formula & symmetry & functional & ΔH_mix relative to In3GaP2As2 (Cm) and In3GaSb2As2 (Cm) [meV/atom] \\
\hline
In3GaSbPAs2 & Cm, No. 8 & SCAN+rVV10 & 30.47 \\